Calculated properties

formula, symmetry, theory, result
CaIrIn2Al2, Pmma, r2SCAN meta-GGA, imaginary part of the interband dielectric function at 3 eV 18; imaginary part of the interband dielectric function at 5 eV 7.8
orthorhombic La2Ag3Ga5, #72, r2SCAN meta-GGA, imaginary part of the interband dielectric function at 0.5 eV 84; imaginary part of the interband dielectric function at 0.75 eV 50; imaginary part of the interband dielectric function at 1 eV 30; imaginary part of the interband dielectric function at 1.25 eV 21; imaginary part of the interband dielectric function at 1.5 eV 20; imaginary part of the interband dielectric function at 2 eV 18
NbRuB, P-62m, r2SCAN meta-GGA, imaginary part of the interband dielectric function at 3 eV 30; imaginary part of the interband dielectric function at 5 eV 14
C14 Laves phase DyTc2, -, r2SCAN meta-GGA, imaginary part of the interband dielectric function at 3 eV 18; imaginary part of the interband dielectric function at 5 eV 7.9
cubic La, #229, r2SCAN meta-GGA, imaginary part of the interband dielectric function at 0.5 eV 92; imaginary part of the interband dielectric function at 0.75 eV 88; imaginary part of the interband dielectric function at 1 eV 42; imaginary part of the interband dielectric function at 1.25 eV 24; imaginary part of the interband dielectric function at 1.5 eV 21; imaginary part of the interband dielectric function at 2 eV 21
monoclinic Y6Ge2SbS3, #12, r2SCAN meta-GGA, imaginary part of the interband dielectric function at 0.5 eV 1.4; imaginary part of the interband dielectric function at 0.75 eV 2.5; imaginary part of the interband dielectric function at 1 eV 6.3; imaginary part of the interband dielectric function at 1.25 eV 8.7; imaginary part of the interband dielectric function at 1.5 eV 9.6; imaginary part of the interband dielectric function at 2 eV 9.3
AcAu2In2, I4/mmm, r2SCAN meta-GGA, imaginary part of the interband dielectric function at 0.5 eV 60; imaginary part of the interband dielectric function at 0.75 eV 34; imaginary part of the interband dielectric function at 1 eV 27; imaginary part of the interband dielectric function at 1.25 eV 16; imaginary part of the interband dielectric function at 1.5 eV 17; imaginary part of the interband dielectric function at 2 eV 16
cubic NiIrZnGa, #216, r2SCAN meta-GGA, imaginary part of the interband dielectric function at 0.5 eV 46; imaginary part of the interband dielectric function at 0.75 eV 31; imaginary part of the interband dielectric function at 1 eV 22; imaginary part of the interband dielectric function at 1.25 eV 18; imaginary part of the interband dielectric function at 1.5 eV 17; imaginary part of the interband dielectric function at 2 eV 17
Ca2Pt3Al, R-3m, r2SCAN meta-GGA, imaginary part of the interband dielectric function at 0.5 eV 43; imaginary part of the interband dielectric function at 0.75 eV 65; imaginary part of the interband dielectric function at 1 eV 46; imaginary part of the interband dielectric function at 1.25 eV 28; imaginary part of the interband dielectric function at 1.5 eV 29; imaginary part of the interband dielectric function at 2 eV 19
tetragonal Cs2In3, #139, r2SCAN meta-GGA, imaginary part of the interband dielectric function at 3 eV 10; imaginary part of the interband dielectric function at 5 eV 2.8
tetragonal Y2Ni4GeAs3, #115, r2SCAN meta-GGA, imaginary part of the interband dielectric function at 0.5 eV 59; imaginary part of the interband dielectric function at 0.75 eV 39; imaginary part of the interband dielectric function at 1 eV 26; imaginary part of the interband dielectric function at 1.25 eV 18; imaginary part of the interband dielectric function at 1.5 eV 16; imaginary part of the interband dielectric function at 2 eV 16
Nb4NiGa, P4/mcc, r2SCAN meta-GGA, imaginary part of the interband dielectric function at 0.5 eV 80; imaginary part of the interband dielectric function at 0.75 eV 57; imaginary part of the interband dielectric function at 1 eV 51; imaginary part of the interband dielectric function at 1.25 eV 48; imaginary part of the interband dielectric function at 1.5 eV 35; imaginary part of the interband dielectric function at 2 eV 28
rhombohedral Ni3S2, #155, r2SCAN meta-GGA, imaginary part of the interband dielectric function at 0.5 eV 30; imaginary part of the interband dielectric function at 0.75 eV 65; imaginary part of the interband dielectric function at 1 eV 56; imaginary part of the interband dielectric function at 1.25 eV 35; imaginary part of the interband dielectric function at 1.5 eV 28; imaginary part of the interband dielectric function at 2 eV 14
SrLaPd10, Pmmm, r2SCAN meta-GGA, imaginary part of the interband dielectric function at 3 eV 12; imaginary part of the interband dielectric function at 5 eV 5.7
rhombohedral La2RhPt6B, #166, r2SCAN meta-GGA, imaginary part of the interband dielectric function at 3 eV 12; imaginary part of the interband dielectric function at 5 eV 7.9
orthorhombic La3Ir3Zn2, #63, r2SCAN meta-GGA, imaginary part of the interband dielectric function at 0.5 eV 71; imaginary part of the interband dielectric function at 0.75 eV 53; imaginary part of the interband dielectric function at 1 eV 44; imaginary part of the interband dielectric function at 1.25 eV 28; imaginary part of the interband dielectric function at 1.5 eV 25; imaginary part of the interband dielectric function at 2 eV 24
hexagonal LaAl5, #191, r2SCAN meta-GGA, imaginary part of the interband dielectric function at 0.5 eV 81; imaginary part of the interband dielectric function at 0.75 eV 70; imaginary part of the interband dielectric function at 1 eV 70; imaginary part of the interband dielectric function at 1.25 eV 51; imaginary part of the interband dielectric function at 1.5 eV 39; imaginary part of the interband dielectric function at 2 eV 26
monoclinic Ag8Zn3In2, #10, r2SCAN meta-GGA, imaginary part of the interband dielectric function at 0.5 eV 145; imaginary part of the interband dielectric function at 0.75 eV 75; imaginary part of the interband dielectric function at 1 eV 50; imaginary part of the interband dielectric function at 1.25 eV 35; imaginary part of the interband dielectric function at 1.5 eV 20; imaginary part of the interband dielectric function at 2 eV 14
Y3ScZn2, Pmc21, r2SCAN meta-GGA, imaginary part of the interband dielectric function at 0.5 eV 51; imaginary part of the interband dielectric function at 0.75 eV 50; imaginary part of the interband dielectric function at 1 eV 39; imaginary part of the interband dielectric function at 1.25 eV 31; imaginary part of the interband dielectric function at 1.5 eV 25; imaginary part of the interband dielectric function at 2 eV 17
orthorhombic Ba4Pt3Ag, #25, r2SCAN meta-GGA, imaginary part of the interband dielectric function at 0.5 eV 12; imaginary part of the interband dielectric function at 0.75 eV 5.9; imaginary part of the interband dielectric function at 1 eV 7.7; imaginary part of the interband dielectric function at 1.25 eV 12; imaginary part of the interband dielectric function at 1.5 eV 17; imaginary part of the interband dielectric function at 2 eV 11
BaPdAuBi2, P21/m, r²SCAN+rVV10, imaginary part of the interband dielectric function at 0.5 eV 74; imaginary part of the interband dielectric function at 0.75 eV 38; imaginary part of the interband dielectric function at 1 eV 21; imaginary part of the interband dielectric function at 1.25 eV 15; imaginary part of the interband dielectric function at 1.5 eV 12; imaginary part of the interband dielectric function at 2 eV 13
rhombohedral Y5Sc3Se8, #166, r2SCAN meta-GGA, imaginary part of the interband dielectric function at 0.5 eV 10; imaginary part of the interband dielectric function at 0.75 eV 4.4; imaginary part of the interband dielectric function at 1 eV 3.3; imaginary part of the interband dielectric function at 1.25 eV 2.8; imaginary part of the interband dielectric function at 1.5 eV 2.4; imaginary part of the interband dielectric function at 2 eV 2.0
orthorhombic TiCuP, #62, r2SCAN meta-GGA, imaginary part of the interband dielectric function at 3 eV 14; imaginary part of the interband dielectric function at 5 eV 8.5
monoclinic ScHfPd4, #12, r2SCAN meta-GGA, imaginary part of the interband dielectric function at 0.5 eV 59; imaginary part of the interband dielectric function at 0.75 eV 37; imaginary part of the interband dielectric function at 1 eV 27; imaginary part of the interband dielectric function at 1.25 eV 18; imaginary part of the interband dielectric function at 1.5 eV 11; imaginary part of the interband dielectric function at 2 eV 9.7